PBEsol (partly with r2SCAN force constants) + T-matrix and Boltzmann transport predicts that Hᵢ in InN (+1 charge state, excluding phonon scattering by free carriers, isotropic average) (remark: the same calculation in r2SCAN missed its lab check on dopants that give free carriers; the defect's scattering is probably a little low; from a small supercell, whose images affect the defect strongly; the host's gap nearly or wholly closes in this functional; rough, as an atom is too loosely held to be harmonic) has a lattice thermal conductivity at 300 K (1e17 defects/cm³) of 112 W/(m K), a lattice thermal conductivity at 300 K (1e18 defects/cm³) of 111 W/(m K), a lattice thermal conductivity at 300 K (1e19 defects/cm³) of 99.8 W/(m K), a lattice thermal conductivity at 300 K (1e20 defects/cm³) of 60.0 W/(m K) and a lattice thermal conductivity at 300 K (1e21 defects/cm³) of 22.5 W/(m K).